DFT results

| crystal | space group | case | method | remark | result |
|---|---|---|---|---|---|
| LaSe2 | P21/c | N on Se's site, site 4e at 0.5 0.68 0.38, in the growth that favours it most | r2SCAN+rVV10 with HSE06 band edges | - | formation energy at the VBM for charge state +1 4.13 eV; formation energy at the VBM for charge state 0 3.55 eV; formation energy at the VBM for charge state -1 3.56 eV |
| wurtzite GaN | P63mc | C on Ga's site next to C on N's site | r²SCAN | - | binding energy Eb for C_Ga⁺¹ + C_N⁰ -> (C_Ga-C_N)⁺¹ (> 0 is attractive) 1.47 eV; binding energy Eb for C_Ga⁺¹ + C_N⁻¹ -> (C_Ga-C_N)⁰ (> 0 is attractive) 1.44 eV |
| Hg2CdZnS4 | I-42m | Cr on Zn's site, in the growth that favours it most | r2SCAN with HSE06 band edges | further charges may be stable | formation energy at the VBM for charge state +4 0.42 eV; formation energy at the VBM for charge state +3 -0.09 eV; formation energy at the VBM for charge state +2 -0.37 eV; formation energy at the VBM for charge state +1 0.21 eV; formation energy at the VBM for charge state 0 1.38 eV; formation energy at the VBM for charge state -1 3.37 eV |
| K3PaSn2S6 | C2/m | K vacancy, site 4g at 0 0.32 0 | HSE06 | - | (0/-1) CTL above the VBM 0.02 eV; (0/-1) CTL below the CBM 2.04 eV |
| Ga₃PtBa | No. 107 | (112) facet, outermost layer Ga, subsurface BaGa₂ | r²SCAN | - | E_vac − EF 3.33 eV |
| indium gallium zinc oxide | No. 10 | vacancy-Si pair (V_O–Si_Ga), alloy in an ordered configuration | HSE06 | shallow levels aren't counted | most positive stable charge state 3 e; q_min (most negative stable charge) 1 e |
| 1T-titanium(IV) telluride | - | migration of the Te vacancy, path: the easiest | r2SCAN+rVV10 on a learned potential's paths | - | activation energy for migration 1.03 eV |
| ScAg2In | Fm-3m | (100) surface, ending in 2 Ag over ScIn | r²SCAN | - | E_vac − EF 4.15 eV |
| WCrLaCaO₆ | No. 7 | (10-1) facet, outermost layer a half layer of O, subsurface O, CaLaCrW, O, 2 O and 2 O, from the bulk band edges | HSE06 | - | electron affinity 2.62 eV |
| Ba2HoInSe5 | Cmc21 | (010) surface, ending in Se over InSe, from the bulk band edges | r2SCAN+rVV10 | 4f levels left out | ionisation energy 6.02 eV |
| cubic gallium(III) arsenide | - | vacancy-B pair (V_As–B_Ga) | HSE06 | the host may rearrange around B_Ga–v_As(-1); B_Ga–v_As can rearrange into a lower defect; v_As can rearrange into a lower defect | binding energy Eb for Fermi energy at the conduction band edge (> 0 is attractive) -0.29 eV |
| lithium hexafluoroantimonate(V) | No. 148 | H interstitial, under the most favorable growth conditions for the defect | r2SCAN with HSE06 band edges | - | formation energy at the VBM for charge state +1 -3.70 eV; formation energy at the VBM for charge state 0 2.18 eV; formation energy at the VBM for charge state -1 8.51 eV |
| ordered CuGa₀.₅Al₀.₅S₂ | No. 82 | (110) facet, outermost layer CuGaS₂, subsurface CuAlS₂ and, on the other side, outermost layer CuAlS₂, subsurface CuGaS₂ | r²SCAN | - | mean surface energy γ 0.59 J m-2; average isotropic surface stress (positive = tensile) 0.4 N/m |
| Rb3Ti3P7S25 | P63 | neutral S vacancy, site 2b at 1/3 2/3 0.79, S-rich | r2SCAN+rVV10 | - | formation energy 0.76 eV |
| Ru₃Sr₂O₈ | No. 12 | (31-1) facet, outermost layer O, subsurface O and Ru, from the bulk band edges | r²SCAN | - | ionisation energy 4.45 eV |
| Ti₀.₈₈₁Ge₀.₁₁₉O₂ | No. 136 | randomly mixed alloy | r²SCAN | - | mixing enthalpy 8.4 meV per atom; alloy interaction parameter 0.240 eV per shared site; mass density 4.45 g cm⁻³; departure of the cell volume from Vegard's law (positive if larger) 0.3 % |